DFT results

compound  symmetry  functional  computed E$_g$^dir [eV]
Ba2GeSe4  P21/m  r²SCAN+rVV10  1.81
CsBO$_3$H$_2$  #100  HSE06  6.95